C on Ga's site with added H near the interface of Al2O3 on GaN(0001), 3.3 Å into the GaN from interface 1, the Ga face, (0001), of GaN against Al2O3; DFT-HSE06 (remark: one site in one model; the passivant doesn't stay bonded at the defect; this method missed its lab check); transition level above valence band of GaN (+2/0): 2.20 eV
dangling bond on a Ga atom bonded to three N, with Cl added, near the interface of SiO₂ on GaN(11̄00), 0.6 Å into the GaN from interface 1; DFT-r2SCAN (remark: one site in one model; one charge is only metastable; a lower structure may be missing; the same calculation in HSE06 missed its lab check); transition level above valence band of GaN (+1/0): -0.22 eV
an N vacancy with added H near the interface of Si3N4 on the polar faces of GaN, 1.4 Å into the GaN from interface 1, the Ga face, (0001), of GaN against Si3N4; TASK (remark: one site in one model; the passivant doesn't stay bonded at the defect; the defect moves or rebonds away from this site; its depth differs with its charge; the same calculation in HSE06 missed its lab check); transition level above valence band of GaN (+2/+1): 1.64 eV; transition level above valence band of GaN (+1/0): 1.70 eV; transition level above valence band of GaN (0/-1): 3.01 eV; transition level above valence band of GaN (-1/-2): 3.04 eV
H interstitial near the Al₂SiO₅/GaN(0001) interface, 5.1 Å into the GaN from interface 2, the N face, (000-1), of GaN against Al2SiO5, bonded to 1 N at charge +1, bonded to 3 Ga at charge -1; HISS (remark: one site in one model; one charge is only metastable; the same calculation in HSE06 missed its lab check); transition level above valence band of GaN (+1/0): 5.13 eV